DFT results

When Zn_Cu (site 2 of 2) in triclinic copper bismuth oxide CuBiO₂ (P1̄) (1-in-6 replacement) is calculated with r2SCAN+rVV10, the substitution energy is 0.40 eV.
When Ni_Mo (site 1 of 2) in beta′-MoO₃ (1-in-8 replacement) is calculated with HSE06 (remark: doubtful: it includes the strain energy of another functional's geometry), the substitution energy is 9.52 eV.
When P_Cu in chalcopyrite AlCuS₂ (1-in-8 replacement) is calculated with LDA (remark: doubtful: it includes the strain energy of another functional's geometry), the substitution energy is 3.23 eV.
When Hf_Ti in tetragonal TiCoPtAl intermetallic (I4̄m2) (1-in-8 replacement) is calculated with r2SCAN, the substitution energy is 0.23 eV.
We ran r2SCAN on Ga_Si (next to 2 Hf, 2 Mo and 2 Pt) in monoclinic hafnium molybdenum platinum silicide HfMoPt₄Si₆ (Pm) (1-in-12 replacement) and found that its substitution energy is 0.58 eV.
We ran MACE-MPA-0 (machine-learned potential) on S substituting for N (next to 6 Hf) in Hf2ZrTiN4 (P3m1) (1 in 16) and found that its substitution energy is 2.40 eV.
We ran vdW-DF3-opt2 on I_Te (site 1 of 2) in rhombohedral Y₈BTe₄Se₃ (R3̄m) (1-in-8 replacement) (remark: doubtful: it includes the strain energy of another functional's geometry) and found that its substitution energy is 0.19 eV.
We ran r2SCAN+rVV10 on Br_S in hexagonal titanium sulfide TiS (P6̄m2) (1-in-18 replacement) and found that its substitution energy is 2.28 eV.
We ran PBEsol on Y_Sc in orthorhombic Sc₂RhGa₈ intermetallic (Cmmm) (1-in-6 replacement) and found that its substitution energy is -0.09 eV.
We ran MS0 on V substituting for Nb in LiNbO2 (P63/mmc) (1 in 8) (remark: doubtful: it includes the strain energy of another functional's geometry) and found that its substitution energy is 0.12 eV.
When Sc substituting for Ta in Ta2N (P-31m) (1 in 18) is calculated with PBEsol, the substitution energy is -0.84 eV.
We ran r2SCAN on Sn_Bi in tetragonal Bi₂O₂Te (I4/mmm) (1-in-10 replacement) and found that its substitution energy is 0.17 eV.